## Rh [Fm-3m], dissolved Sc
PBEsol on r2SCAN geometries results
remark: the same calculation in r2SCAN missed its lab check on differences between solutes
activation energy for vacancy-mediated diffusion at equilibrium, referenced to the most stable site: 3.98 eV

## cubic aluminium (Al) [Fm-3m, #225], solute K atoms
PBEsol on r2SCAN geometries results
remark: the same calculation in r2SCAN missed its lab check on differences between solutes
activation energy for vacancy-mediated diffusion at equilibrium, referenced to the most stable site: 0.82 eV